Compound  Space group  Theory  Result
TlPb2OsO6  P21/c  r2SCAN  Fermi-level density of states g(EF) in the presence of SOC 0.23 per eV per atom
calcium nickel tantalum nitride (CaNiTa2N4)  Cmcm, No. 63  r2SCAN  Fermi-level density of states g(EF) in the presence of SOC 0.25 per eV per atom; cohesive energy with SOC 6.20 eV per atom
Zr-Au compound Zr5Au3  P63/mcm, No. 193  r2SCAN  Fermi-level density of states g(EF) in the presence of SOC 0.83 per eV per atom
barium bismuth zinc sulfide (Ba2BiZnS5)  Cmc21, No. 36  r2SCAN+rVV10  Fermi-level density of states g(EF) in the presence of SOC 0.56 per eV per atom